Q: What does HSE06 give for Ca on Hf's site next to F on O's site in monoclinic HfO2 (P21/c) (charge 0, spin 1/2, on the O site with 3 Hf at a mean 2.08 Å, about C1 symmetry, nucleus: Hf with 7 O at 2.04 to 2.26 Å, 4.01 Å from the atom with the most spin) (remark: this charge is never the stable one; the isotropic part lacks core polarization)?
A: The isotropic ¹⁷⁷Hf hyperfine coupling a is 8.45 MHz and the axial ¹⁷⁷Hf hyperfine coupling b (A∥ = a + 2b) is 3.38 MHz.